Calculated properties

Compound & Case & Theory & Remark & Result \\
\hline
a-GeSe₂ & one CH4 molecule, transition state at a single cell's bottleneck: centre to nearest atom of the empty glass 1.84 Å, shortest guest–glass separation H···Se 2.52 Å & r²SCAN+rVV10 & a learned potential made the glass; the gas only turns or shifts at the saddle; the barrier is only a lower bound for its path; a lower path may be missing & harmonic wavenumber ν̃ of the highest-frequency guest mode in a rigid glass matrix 3190 1/cm; ω_harm of the guest (2nd highest mode, fixed host) 3160 1/cm; ω_harm of the guest (3rd highest mode, fixed host) 3140 1/cm; 4th highest harmonic frequency of the guest (host atoms fixed) 3010 1/cm; 5th highest harmonic frequency of the guest (host atoms fixed) 1530 1/cm; 6th highest harmonic frequency of the guest (host atoms fixed) 1520 1/cm \\
a-Nb₂O₅ & one H2O molecule, static geometry at the minimum-energy site of one simulation cell, centre 2.34 Å from the closest atom of the guest-free glass, closest contact H···O = 1.72 Å & r²SCAN+rVV10 & a learned potential made the glass; for the intact gas, which may also react with the glass & harmonic wavenumber ν̃ of the highest-frequency guest mode in a rigid glass matrix 3620 1/cm; ω_harm of the guest (2nd highest mode, fixed host) 3240 1/cm; ω_harm of the guest (3rd highest mode, fixed host) 1590 1/cm; 4th highest harmonic frequency of the guest (host atoms fixed) 730 1/cm; 5th highest harmonic frequency of the guest (host atoms fixed) 680 1/cm; 6th highest harmonic frequency of the guest (host atoms fixed) 480 1/cm \\
Si₂₂C₂₂O₃₃H₆₆ model of organosilicate glass (SiCOH) with a methyl-to-silicon ratio of 1 & one NO molecule, transition state at a single cell's bottleneck: centre to nearest atom of the empty glass 1.57 Å, shortest guest–glass separation N···H 2.27 Å & r²SCAN+rVV10 & the glass is a bond-switching model; the search can miss sites where the gas takes an electron or reacts; what the saddle joins is unconfirmed; the top is approximate, as no saddle converged & harmonic wavenumber ν̃ of the highest-frequency guest mode in a rigid glass matrix 1970 1/cm; ω_harm of the guest (2nd highest mode, fixed host) 220 1/cm; ω_harm of the guest (3rd highest mode, fixed host) 170 1/cm; 4th highest harmonic frequency of the guest (host atoms fixed) 120 1/cm; 5th highest harmonic frequency of the guest (host atoms fixed) 100 1/cm \\
amorphous GeSe & one H2O molecule, at one cell's lowest site, centred 2.63 Å from the nearest atom of the undisturbed glass, closest contact H to Se 2.17 Å, at rest & r²SCAN+rVV10 & a learned potential made the glass & harmonic wavenumber ν̃ of the highest-frequency guest mode in a rigid glass matrix 3570 1/cm; ω_harm of the guest (2nd highest mode, fixed host) 3120 1/cm; ω_harm of the guest (3rd highest mode, fixed host) 1550 1/cm; 4th highest harmonic frequency of the guest (host atoms fixed) 750 1/cm; 5th highest harmonic frequency of the guest (host atoms fixed) 620 1/cm; 6th highest harmonic frequency of the guest (host atoms fixed) 380 1/cm \\